Calculated properties

r²SCAN+rVV10 run on antipolar orthorhombic (Pbca) HfO2 with N on 3.12% of the anion sites and H on 3.12% of the anion sites, stress-free, Hf32O60N2H2 cell finished: Hf effective coordination number = 6.8, average length of bonds to Hf = 2.134 angstrom, O effective coordination number = 3.5, average length of bonds to O = 2.132 angstrom, N effective coordination number = 4.0, average length of bonds to N = 2.112 angstrom
r²SCAN+rVV10 run on perovskite SrHfO3 with 1 In and 1 Ta both substituting for Hf per 8 formula units, lowest arrangement found, stress-free, space group P-1 (remark: not checked against measurements) finished: effective coordination number (ECoN) of Hf = 6, maximum Hf displacement from the ideal position = 0.00 angstrom, mean Ta–X distance (X = bonded atom) = 1.993 angstrom, min. Ta bond length = 1.955 angstrom, effective coordination number (ECoN) of Ta = 6, maximum Ta displacement from the ideal position = 0.00 angstrom
r²SCAN+rVV10 run on polar orthorhombic Hf0.5Zr0.5O2 (space group Pca2₁), clamped to the polar phase's (011) plane at -1% biaxial strain, in its own lowest orientation, one quasi-random Hf16Zr16O64 cell finished: Hf effective coordination number = 6.8, average length of bonds to Hf = 2.127 angstrom, Zr effective coordination number = 6.8, average length of bonds to Zr = 2.140 angstrom, O effective coordination number = 3.4, average length of bonds to O = 2.132 angstrom